Computed values

Calculations on orthorhombic KAsO2 in Pbcm with r²SCAN+rVV10 yield a heat of formation of -1.71 eV atom⁻¹.
Calculations on orthorhombic MgNiSb in Pnma with DFT-PBE yield a heat of formation of -0.31 eV atom⁻¹.
Calculations on (NH2S2Cl)2(S2Cl2)(Cl2)2 in C2 with r²SCAN+D4 yield a heat of formation of -0.19 eV atom⁻¹.
Calculations on NaAgAl2Te4 in I-4 with r²SCAN+rVV10 yield a heat of formation of -0.58 eV atom⁻¹.